First-principles data

cubic SZn, S-site P; r²SCAN (remark: this charge state isn't settled); Bader charge on P for defect charge state q = +1: -0.62 e
ordered Ga0.875Al0.125As in F-43m, Al-site P, ordered alloy; r²SCAN; Bader charge on P for defect charge state q = +2: -0.12 e; Bader charge on P for defect charge state q = +1: -0.04 e; Bader charge on P for defect charge state q = 0: 0.03 e